| Crystal | Case | Method | Remark | Lower limit of log10(uptake rate on TiN(100) / uptake rate on SiO2) at 150 °C | Lower limit of log10(uptake rate on TiN(100) / uptake rate on SiO2) at 250 °C | Lower limit of log10(uptake rate on TiN(100) / uptake rate on SiO2) at 350 °C | Upper limit of the base-10 logarithm of the uptake rate on TiN(100) relative to SiO2 at 150 °C | Upper limit of the base-10 logarithm of the uptake rate on TiN(100) relative to SiO2 at 250 °C | Upper limit of the base-10 logarithm of the uptake rate on TiN(100) relative to SiO2 at 350 °C |
|---|---|---|---|---|---|---|---|---|---|
| pristine TiN(100) against an amorphous SiO2 surface carrying 4.1 OH groups per nm² | initial uptake of RuO4 after the inhibitor trimethoxy(phenyl)silane (100 Pa; a layer with a one-molecule gap in each cell wherever it stays), precursor gas at 10 Pa | transition-state theory on rev-vdW-DF2//r2SCAN+rVV10 (no better than guessing on published processes) | this method missed its lab check on sticking probabilities; first steps on ideal surfaces, not a film's selectivity; one patch of a glass that a learned potential made; the limits are for a further step that takes 1 s or no time; the slab has a lower form; this approach missed its lab check on selectivity; uptake on TiN(100) may be too high | 12.2 | 10.7 | 9.6 | 24.7 | 23.1 | 21.9 |